DFT results

Formula  Space group  Method  Result
Ca2RuO4  P21/c  r2SCAN meta-GGA  fraction of the positive contribution to thermal expansion canceled by modes with negative Grüneisen parameters at 300 K (r2SCAN) 38 %; mean linear thermal expansion coefficient at 300 K within the full quasi-harmonic approximation (r2SCAN) 4.4 ppm/K; r2SCAN-calculated mismatch of mean CLTE (300 to 1000 K) with a 11 × 10⁻⁶/K reference 4.69 ppm/K
Ca2PrSi4  Immm  r2SCAN meta-GGA  fraction of the positive contribution to thermal expansion canceled by modes with negative Grüneisen parameters at 300 K (r2SCAN) 0.00 %; mean linear thermal expansion coefficient at 300 K within the full quasi-harmonic approximation (r2SCAN) 14.3 ppm/K
zinc-blende MgTe  -  r2SCAN meta-GGA  fraction of the positive contribution to thermal expansion canceled by modes with negative Grüneisen parameters at 300 K (r2SCAN) 37 %; mean linear thermal expansion coefficient at 300 K within the full quasi-harmonic approximation (r2SCAN) 6.2 ppm/K
ordered Mg0.25Zn0.75O  Cm  r2SCAN meta-GGA  fraction of the positive contribution to thermal expansion canceled by modes with negative Grüneisen parameters at 300 K (r2SCAN) 22 %; mean linear thermal expansion coefficient at 300 K within the full quasi-harmonic approximation (r2SCAN) 4.5 ppm/K; thermoelastic relaxation strength at 300 K (r2SCAN) 2.69 parts per thousand